Simulation summary

gas-phase dissociation SiH(NMe2) → SiH + NMe2 | B2GP-PLYP-D3(BJ)//ωB97X-D3(BJ) (remark: not checked against measurements) | bond dissociation energy at 0 K 4.07 eV
reaction RhS₂(g) → RhS(g) + S(g) | ωB97M-V//ωB97X-D3(BJ) (remark: not checked against measurements; unsure, as CCSD(T) disagrees; a ground state's spin is unsure; a species has a lower, rearranged form) | bond dissociation energy at 0 K 2.86 eV
the gas-phase dissociation BF3(py) → BF2(py) + F, py: pyridine | B2GP-PLYP-D3(BJ)//ωB97X-D3(BJ) (remark: not checked against measurements) | bond dissociation energy at 0 K 5.88 eV
gas-phase dissociation Ru(cod)(CO)2 → Ru(CO)2 + cod, cod: 1,5-cyclooctadiene | r2SCAN-D4//ωB97X-D3(BJ) (remark: not checked against measurements) | bond dissociation energy at 0 K 2.89 eV